At the PET-OMat-S (machine-learned potential) level, triclinic Ba8Rh2AsP (space group P-1, triclinic) shows a formation energy of -0.49 eV/atom.
According to MACE-MPA-0 (machine-learned potential), triclinic La4Y3ScO12 (space group P-1, triclinic) has a formation energy of -3.64 eV/atom.
According to LDA, monoclinic CoRhAs2S2 (space group P2_1, monoclinic) has a formation energy of -0.70 eV/atom.
According to WC, tetragonal Sc3Ir2Ni (space group P4/mmm, tetragonal) (remark: doubtful: it includes the strain energy of another functional's geometry) has a formation energy of -0.86 eV/atom.
At the PBEsol level, orthorhombic NiPS (space group Pca2_1, orthorhombic) shows a formation energy of -0.49 eV/atom.
According to PBEsol, tetragonal CaMnRuGe2 (space group I-4m2, tetragonal) has a formation energy of -0.45 eV/atom.
At the HSE06 level, orthorhombic HfTiPd (space group Pnma, orthorhombic) (remark: doubtful: it includes the strain energy of another functional's geometry) shows a formation energy of -0.47 eV/atom.
At the optB88-vdW level, monoclinic PdAuAg (space group C2, monoclinic) (remark: doubtful: it includes the strain energy of another functional's geometry) shows a formation energy of -0.09 eV/atom.
At the HSE06 level, tetragonal Ca4PbTe5 (space group I4/mmm, tetragonal) shows a formation energy of -1.57 eV/atom.
According to LDA, tetragonal TiVZn4 (space group P4/mmm, tetragonal) (remark: doubtful: it includes the strain energy of another functional's geometry) has a formation energy of -0.11 eV/atom.
At the PBEsol level, Sr5MgIn4 (space group P4/mmm) shows a formation energy of -0.38 eV/atom.
According to MACE-MPA-0+D3(BJ) (machine-learned potential), monoclinic Ga6Al4As5P3Sb2 (space group C2, monoclinic) has a formation energy of -0.32 eV/atom.